{"compound": "MgPd5Au2", "space_group": "I4/mmm", "method": "DFT-r2SCAN", "electrons per atom (filled shells, Pd 4d)": 9.4, "band centre from the Fermi level (filled shells, Pd 4d) [eV]": -2.33, "electrons per atom (filled shells, Au 5d)": 9.7, "band centre from the Fermi level (filled shells, Au 5d) [eV]": -4.31}
{"compound": "orthorhombic Cd2MgSe3", "space_group": "Imm2", "method": "r²SCAN+rVV10", "electrons per atom (filled shells, Cd 4d)": 10, "band centre from the valence band top (filled shells, Cd 4d) [eV]": -7.64, "electrons per atom (filled shells, Se 4p)": 5.3, "band centre from the valence band top (filled shells, Se 4p) [eV]": -1.80}
{"compound": "tetragonal strontium zincate", "space_group": "I-42d", "method": "DFT-r2SCAN", "electrons per atom (filled shells, Zn 3d)": 9.9, "band centre from the valence band top (filled shells, Zn 3d) [eV]": -4.87, "electrons per atom (filled shells, O 2p)": 5.4, "band centre from the valence band top (filled shells, O 2p) [eV]": -2.31}
{"compound": "AuRhSe4", "space_group": "P2/m", "method": "DFT-r2SCAN", "electrons per atom (filled shells, Au 5d)": 9.3, "band centre from the Fermi level (filled shells, Au 5d) [eV]": -5.00, "electrons per atom (filled shells, Rh 4d)": 8.0, "band centre from the Fermi level (filled shells, Rh 4d) [eV]": -3.04, "electrons per atom (filled shells, Se 4p)": 4.3, "band centre from the Fermi level (filled shells, Se 4p) [eV]": -3.74}
{"compound": "monoclinic MnGe2F6", "space_group": "P21/c", "method": "r²SCAN+U", "electrons per atom (filled shells, F 2p)": 5.6, "band centre from the valence band top (filled shells, F 2p) [eV]": -4.48}
{"compound": "MgRu4Sn6", "space_group": "I-42m", "method": "DFT-r2SCAN", "electrons per atom (filled shells, Ru 4d)": 7.6, "band centre from the Fermi level (filled shells, Ru 4d) [eV]": -2.05, "electrons per atom (filled shells, Sn 5s)": 1.4, "band centre from the Fermi level (filled shells, Sn 5s) [eV]": -7.25, "electrons per atom (filled shells, Sn 5p)": 2.5, "band centre from the Fermi level (filled shells, Sn 5p) [eV]": -2.93}
{"compound": "orthorhombic Pt6Pd5Fe", "space_group": "Cmmm", "method": "DFT-r2SCAN", "electrons per atom (filled shells, Fe 3d)": 6.3, "band centre from the Fermi level (filled shells, Fe 3d) [eV]": -4.03, "electrons per atom (filled shells, Pd 4d)": 9.2, "band centre from the Fermi level (filled shells, Pd 4d) [eV]": -2.90, "electrons per atom (filled shells, Pt 5d)": 9.0, "band centre from the Fermi level (filled shells, Pt 5d) [eV]": -3.21}
{"compound": "tetragonal IrRhY2", "space_group": "P4/mmm", "method": "DFT-r2SCAN", "electrons per atom (filled shells, Y 4d)": 2.0, "band centre from the Fermi level (filled shells, Y 4d) [eV]": -2.68, "electrons per atom (filled shells, Rh 4d)": 8.4, "band centre from the Fermi level (filled shells, Rh 4d) [eV]": -2.39, "electrons per atom (filled shells, Ir 5d)": 8.1, "band centre from the Fermi level (filled shells, Ir 5d) [eV]": -2.57}
{"compound": "monoclinic PdCuKS5", "space_group": "P21/m", "method": "DFT-r2SCAN", "electrons per atom (filled shells, K 3p)": 6.0, "band centre from the valence band top (filled shells, K 3p) [eV]": -13.60, "electrons per atom (filled shells, Cu 3d)": 9.7, "band centre from the valence band top (filled shells, Cu 3d) [eV]": -2.23, "electrons per atom (filled shells, Pd 4d)": 9.1, "band centre from the valence band top (filled shells, Pd 4d) [eV]": -2.73}
{"compound": "In4GaS6", "space_group": "Cc", "method": "r²SCAN+rVV10", "electrons per atom (filled shells, In 5s)": 1.2, "band centre from the Fermi level (filled shells, In 5s) [eV]": -5.71, "electrons per atom (filled shells, In 5p)": 1.4, "electrons per atom (filled shells, Ga 4s)": 0.9, "band centre from the Fermi level (filled shells, Ga 4s) [eV]": -9.09, "electrons per atom (filled shells, Ga 4p)": 1.7}
{"compound": "monoclinic Au6AgCu2", "space_group": "C2/m", "method": "DFT-r2SCAN", "electrons per atom (filled shells, Cu 3d)": 9.8, "band centre from the Fermi level (filled shells, Cu 3d) [eV]": -2.33, "electrons per atom (filled shells, Ag 4d)": 9.9, "band centre from the Fermi level (filled shells, Ag 4d) [eV]": -4.76, "electrons per atom (filled shells, Au 5d)": 9.8, "band centre from the Fermi level (filled shells, Au 5d) [eV]": -4.50}
{"compound": "orthorhombic Ga3Pt", "space_group": "Cmcm", "method": "DFT-r2SCAN", "electrons per atom (filled shells, Pt 5d)": 8.9, "band centre from the Fermi level (filled shells, Pt 5d) [eV]": -4.33, "electrons per atom (filled shells, Ga 4s)": 1.1, "band centre from the Fermi level (filled shells, Ga 4s) [eV]": -6.38, "electrons per atom (filled shells, Ga 4p)": 2.0, "band centre from the Fermi level (filled shells, Ga 4p) [eV]": -4.35}
{"compound": "monoclinic Al6Ga2Sc", "space_group": "C2/m", "method": "DFT-r2SCAN", "electrons per atom (filled shells, Sc 3d)": 2.1, "band centre from the Fermi level (filled shells, Sc 3d) [eV]": -1.99, "electrons per atom (filled shells, Ga 4s)": 1.2, "band centre from the Fermi level (filled shells, Ga 4s) [eV]": -5.98, "electrons per atom (filled shells, Ga 4p)": 2.1, "band centre from the Fermi level (filled shells, Ga 4p) [eV]": -3.80}
{"compound": "orthorhombic Au3CuCa2", "space_group": "Fmmm", "method": "DFT-r2SCAN", "electrons per atom (filled shells, Cu 3d)": 9.9, "band centre from the Fermi level (filled shells, Cu 3d) [eV]": -2.58, "electrons per atom (filled shells, Au 5d)": 9.8, "band centre from the Fermi level (filled shells, Au 5d) [eV]": -4.68}
{"compound": "monoclinic C12H8N2O7S", "space_group": "Cc", "method": "r²SCAN+rVV10", "electrons per atom (filled shells, C 2p)": 2.8, "band centre from the valence band top (filled shells, C 2p) [eV]": -4.27, "electrons per atom (filled shells, H 1s)": 0.7, "band centre from the valence band top (filled shells, H 1s) [eV]": -5.31, "electrons per atom (filled shells, O 2p)": 4.5, "band centre from the valence band top (filled shells, O 2p) [eV]": -3.21}
{"compound": "rhombohedral AlSiSe", "space_group": "R-3m", "method": "r²SCAN+rVV10", "electrons per atom (filled shells, Al 3p)": 1.7, "electrons per atom (filled shells, Si 3p)": 2.9, "band centre from the valence band top (filled shells, Si 3p) [eV]": -3.05, "electrons per atom (filled shells, Se 4p)": 4.6, "band centre from the valence band top (filled shells, Se 4p) [eV]": -3.74}
{"compound": "rhombohedral Ga3Pt3Y", "space_group": "R-3", "method": "DFT-r2SCAN", "electrons per atom (filled shells, Ga 4p)": 2.1, "band centre from the Fermi level (filled shells, Ga 4p) [eV]": -4.13}
{"compound": "monoclinic C8H10BrN3O2", "space_group": "Cc", "method": "r²SCAN+rVV10", "electrons per atom (filled shells, C 2p)": 2.5, "band centre from the valence band top (filled shells, C 2p) [eV]": -5.59, "electrons per atom (filled shells, H 1s)": 0.6, "band centre from the valence band top (filled shells, H 1s) [eV]": -6.66, "electrons per atom (filled shells, O 2p)": 4.7, "band centre from the valence band top (filled shells, O 2p) [eV]": -3.01}
{"compound": "LaMoN3", "space_group": "P21/m", "method": "DFT-r2SCAN", "electrons per atom (filled shells, La 5d)": 1.3, "band centre from the valence band top (filled shells, La 5d) [eV]": -2.57, "electrons per atom (filled shells, La 4f)": 0.2, "band centre from the valence band top (filled shells, La 4f) [eV]": -1.48, "electrons per atom (filled shells, Mo 4d)": 3.8, "band centre from the valence band top (filled shells, Mo 4d) [eV]": -3.71}
{"compound": "orthorhombic PtPd2Si", "space_group": "Fmmm", "method": "DFT-r2SCAN", "electrons per atom (filled shells, Pd 4d)": 9.3, "band centre from the Fermi level (filled shells, Pd 4d) [eV]": -3.33, "electrons per atom (filled shells, Pt 5d)": 9.0, "band centre from the Fermi level (filled shells, Pt 5d) [eV]": -3.73, "electrons per atom (filled shells, Si 3p)": 2.6, "band centre from the Fermi level (filled shells, Si 3p) [eV]": -5.11}
{"compound": "monoclinic Fe2ZrScSi2C", "space_group": "Cm", "method": "DFT-r2SCAN", "electrons per atom (filled shells, Si 3p)": 3.0, "band centre from the Fermi level (filled shells, Si 3p) [eV]": -3.68, "electrons per atom (filled shells, C 2p)": 3.3, "band centre from the Fermi level (filled shells, C 2p) [eV]": -4.41}
{"compound": "monoclinic Sn4PdP2", "space_group": "P2/m", "method": "r²SCAN+rVV10", "electrons per atom (filled shells, P 3p)": 3.7, "band centre from the Fermi level (filled shells, P 3p) [eV]": -3.96}
{"compound": "monoclinic Al2Cu4La3", "space_group": "C2/m", "method": "DFT-r2SCAN", "electrons per atom (filled shells, Al 3p)": 2.5, "band centre from the Fermi level (filled shells, Al 3p) [eV]": -2.27}
{"compound": "triclinic PdK4As2S8", "space_group": "P-1", "method": "r²SCAN+rVV10", "electrons per atom (filled shells, As 4p)": 2.7, "electrons per atom (filled shells, S 3p)": 4.7, "band centre from the valence band top (filled shells, S 3p) [eV]": -2.08}